According to HSE06@PBE, rhombohedral double perovskite Ba₂BiSbO₆ ((101̄0) plane strained biaxially by +0.8%) has a calculated smallest direct gap of 4.050 eV.

According to HSE03, a sheet of LuTaS2Se2 has a calculated smallest direct gap of 0.290 eV.

According to HSE06, Bi₃SbTe₆ (Pm, monoclinic) (+1.2% uniaxial strain parallel to [100]) has a calculated smallest direct gap of 0.660 eV.

At the HSE06@PBE level, MgZnSn2O6 (R3) shows a calculated smallest direct gap of 3.622 eV.

According to r2SCAN, GeSi₂O₆ (C222, orthorhombic) (-1% uniaxial strain parallel to [100]) has a calculated smallest direct gap of 5.451 eV.

According to HSE06@PBE, CsPbI3 (Pm-3m) has a calculated smallest direct gap of 1.565 eV.

According to HSE06@PBE, Rb₂Mg₂SbBi (P4mm, tetragonal) has a calculated smallest direct gap of 1.259 eV.

At the HSE06@PBE level, Sr₃ZrSn₂O₉ (Pmm2, orthorhombic) shows a calculated smallest direct gap of 4.033 eV.